Simulation summary

## YSe5 in Cmcm
r2SCAN+D3(BJ) results
enthalpy of formation: -0.76 eV per atom